First-principles data

fluorinated (1̄11)-oriented slab of monoclinic ZrO₂ with 18.0 × 10¹⁴ fluorine atoms per cm², top Zr atom (originally bonded to 6 F; already out on the surface, 6.4 Å from its lattice site) carrying 4 NMe2 (the surface has 4 F fewer), on a reconstructed surface, cell area 1.33 nm² by r2SCAN+rVV10 (remark: includes a rearrangement of the surface; the surface has many rebuilt forms, and lower ones may exist; the surface is metastable, as it has a lower form) -> atomic charge of Zr from Bader analysis 2.45 e, total Bader charge on the ligands -1.98 e, outward shift of the Zr atom -0.35 Å, shortest zirconium–surface bond length 2.24 Å, N_b(Zr–surface), remaining 2
ordered inverse spinel Zn₂SnO₄ (space group P4₁22, tetragonal), Zr at the Zn position, at the 4a Wyckoff position with 6 O nearest neighbours, average distance 2.13 Å by r2SCAN -> Bader charge on Zr for defect charge state q = +2 2.65 e